| compound | space group | system | theory | remark | ⁵⁷Fe isotropic HFC constant [MHz] | iron-57 axial hyperfine constant (A∥ − A$_{iso}$)/2 [MHz] |
|---|---|---|---|---|---|---|
| wurtzite GaN | P63mc | Fe on Ga's site next to interstitial N, charge +2, spin 2, about C1 symmetry, nucleus: Fe with 5 N at 1.93 to 2.04 Å, part of the defect and with the most spin | HSE06 hybrid DFT | transition-metal guests' couplings missed their lab check; may be spin-contaminated; the orbital term is left out, and may be large | -11.2 | 2.06 |